formula; space group; system; theory; ionization potential (IP) [eV]
Al3BN2P2; P3m1; (11-20) surface, 4.9 Å thick; DFT (PBEsol); 5.3